DFT results

Experiment gives BeCO3 (phase not stated) a static permittivity of 9.7 (291 K, at 2 MHz). With HSE06 hybrid DFT, we obtain for BeCO3 (Ama2) a static dielectric constant of 4.0.